a-InGaZnO4 model prepared by cooling at 3 K/ps, Zn atom (bonded to 4 O; to 5 O without the defect; 2.57 Å from the defect) at interstitial H (charge -1; as a hydroxyl; nearest metals Ga at 2.3 Å, Zn at 2.5 Å, Zn at 2.6 Å, In at 3.0 Å and Zn at 3.1 Å) by DFT (r2SCAN) (remark: such values missed their lab check; a learned potential made the glass; it may ionize in a larger cell; metals trap two of the electrons, and in HSE06 such forms are almost never as stable as charge +1) => nuclear quadrupole coupling constant C_Q of ⁶⁷Zn 20.1 MHz, quadrupolar asymmetry 0.76